crystal  symmetry  system  theory  result
CdCoTi₂O₆  No. 26  -  PBE+U  largest on-site spin moment 2.720 μB
In₂GaAs₃  No. 8  Cm ordered phase  PET-OMat-S (machine-learned potential)  V/N 27.7 A^3/atom